Task: estimate the r²SCAN+U result for Tutton salt Tl₂Ni(SO₄)₂·6H₂O.
Answer: enthalpy of formation -1.28 eV/atom

Task: estimate the r²SCAN+U+rVV10 result for RbNiInBr₆ (P312).
Answer: enthalpy of formation -1.09 eV/atom

Q: What does r²SCAN give for SrZrO₃ (Imma)?
A: The elastic constant C11 is 279 GPa, the elastic constant C12 is 72.9 GPa, the elastic constant C13 is 114 GPa, the elastic constant C22 is 289 GPa, the elastic constant C23 is 95.3 GPa and the elastic constant C33 is 318 GPa.

Q: What does r²SCAN give for Gd₂Te₄SO₁₄ (P1̄)?
A: The electron effective mass m* is 2.40 m_e.

Task: estimate the HSE06 result for TlAuCl2F2 (C2/c).
Answer: calculated E_g^dir 2.49 eV, calculated energy gap including spin-orbit interaction 2.56 eV and calculated minimum direct band gap with spin-orbit coupling 2.56 eV

Q: What does r²SCAN+U shifted to the HSE06 gap give for NaLi2CeI6 (R3)?
A: The ordinary-ray index of refraction at a wavelength of 589 nm is 1.89 and the index of refraction along c at a wavelength of 589 nm is 1.88.

Task: estimate the r²SCAN result for Sr₂Zn₃InGe₄ (P4̄m2).
Answer: interband part of Im ε(ω) at a photon energy of 0.5 eV 15, interband part of Im ε(ω) at a photon energy of 0.75 eV 9.8, interband part of Im ε(ω) at a photon energy of 1 eV 10, interband part of Im ε(ω) at a photon energy of 1.25 eV 12, interband part of Im ε(ω) at a photon energy of 1.5 eV 16 and interband part of Im ε(ω) at a photon energy of 2 eV 23

Q: What does r²SCAN give for LaCu₂InSi (P4/nmm)?
A: The volume-normalized absorption cross section of a small nanosphere in water (400–700 nm) is 16 μm²/μm³ and the volume-normalized absorption cross section of a small nanosphere in water (700–1350 nm) is 8.1 μm²/μm³.